Q: What does ωB97X-D3(BJ) give for the gas-phase conversion of WCl6 to W(HCOO)Cl5 via protonolysis by HCOOH with release of HCl?
A: The r(W–Cl) of the reacting bond in the first reactant is 2.27 Å, the W–Cl Mayer bond order in the first reactant (reacting bond) is 1.17, the Hirshfeld atomic charge on tungsten in reactant 1 is 0.57 e, the R_H–O (reacting bond in reactant 2) is 0.97 Å and the Mayer bond order of the reacting H-O bond in the second reactant is 0.95.

Q: What does ωB97X-D3(BJ) give for gaseous WClBr2⁺ (triplet, cation of: dibromochlorotungsten) (remark: a ground state's spin is unsure)?
A: The R_W–Cl is 2.167 Å, the minimum center–ligand bond length r(W–Br) is 2.309 Å, the longest center-to-ligand W–Br distance is 2.323 Å, the ∠Br–W–Br is 112 deg, the Br-W-Cl bond angle (min.) is 118 deg and the widest Br–W–Cl angle is 129 deg.